Computed values

Formula	Space group	System	Functional	Computed bandgap energy [eV]
LaAg2Al2	I4/mmm	-0.75% biaxial strain in the (110) plane	HSE06 hybrid DFT	0.00
SiSn	Pmm2	-	HISS	1.11
CeAg2In	Fm-3m	-	r2SCAN meta-GGA	0.00
YZrCu₂	Amm2	lattice parameters set to YZrPd₂ values	HISS	0.00